Simulation summary

Within HISS, oxygen vacancy in amorphous InGaZnO₄ (cooling rate 3 K/ps) (168-atom sample no. 6) (remark: a learned potential made the glass; not checked against measurements) is found to have an EC − ε(+2/0) with each charge state at its lowest-energy site of 0.08 eV. Within RPBE-D3//r2SCAN+rVV10, atomic N adsorbed on α-cristobalite SiO2(101) with 4.9 single silanols per nm² (coverage 0.61 per nm², reacted: NH (with H from the surface, on O)) (remark: the same calculation in r2SCAN+rVV10 missed its lab check; other products may be lower) is found to have an E_ads for reactive adsorption from the gas phase (negative if exothermic) of -1.89 eV.